First-principles data

| crystal | symmetry | system | method | result | measured |
|---|---|---|---|---|---|
| Ba₂Zn₆Sn₃ | P31m | - | r2SCAN meta-GGA | lattice parameter along the a axis 8.239 Å; c 4.602 Å | - |
| Zr₅NiSb₃ | P6₃/mcm | - | r2SCAN meta-GGA | lattice parameter along the a axis 8.615 Å; c 5.784 Å | a = 8.53, c = 5.773 Å (Hf5Sn3Cu type) |
| Y₅Ir₃ | P6₃/mcm | Hf-for-Y substitution (14-fold site), sublattice concentration 1/20 | r2SCAN meta-GGA | lattice parameter along the a axis 8.287 Å; c 6.234 Å; ⟨d⟩ from the doped site to its 14 NNs 3.140 Å; ΔV/V (per-atom volumes) -0.850 % | - |
| Cs₂NaTbCl₆ | Fm3̄m | Se-for-Cl substitution, sublattice concentration 1/18 | GGA-PBEsol | lattice parameter along the a axis 10.70 Å; ⟨d⟩ from the doped site to its 2 NNs 2.711 Å; ΔV/V (per-atom volumes) 0.460 % | - |